Calculated properties

r2SCAN+rVV10 run on Co1 In1 [No. 191], (10-11) facet, film thickness 10.4 Å finished: work function φ = 4.10 eV
GGA-PBEsol run on BaAl4O7 [Pmn21] finished: compression modulus = 38 GPa